O adsorbed on clean Au(111), coverage 20.6 nm⁻², reaction 1/2 O2(g) → O(surface), 0.87 nm^2 surface supercell; RPBE//r2SCAN+rVV10 (remark: r2SCAN+rVV10 missed its lab check; a rebuilt layer, which a real surface needn't reach); mean reaction energy (from zero up to this coverage): 0.25 eV; mean reaction energy (from 13.7 per nm² up to this coverage): 0.18 eV
O adsorbed on clean Ir(100), coverage 20.4 nm⁻², reaction 1/2 O2(g) → O(surface), 1.18 nm^2 surface supercell; RPBE//r2SCAN+rVV10 (remark: r2SCAN+rVV10 missed its lab check; a rebuilt layer, which a real surface needn't reach; r2SCAN+rVV10's magnetism here may be an artefact; this coverage is unstable against its neighbours, or a lower structure was missed); mean reaction energy (from zero up to this coverage): -0.86 eV; mean reaction energy (from 13.6 per nm² up to this coverage): -0.05 eV
initially bare Ge(100), with buckled dimers (p(2×2)), after adsorbing 9.4 I per nm², reaction HI(g) → I(surface) + 1/2 H2(g), 1.28 nm² cell; r2SCAN+rVV10 (remark: this method missed its lab check on metals; a rebuilt layer, which a real surface needn't reach); mean reaction energy (from zero up to this coverage): -1.11 eV
clean (2×2) adatom-reconstructed Si(111) surface, with rest atoms, after uptake of 11.7 I atoms/nm², reaction I(g) → I(surface), 1.53 nm^2 surface supercell; rev-vdW-DF2//r2SCAN+rVV10 (remark: r2SCAN+rVV10 missed its lab check on metals; a rebuilt layer, which a real surface needn't reach); mean reaction energy (from zero up to this coverage): -2.19 eV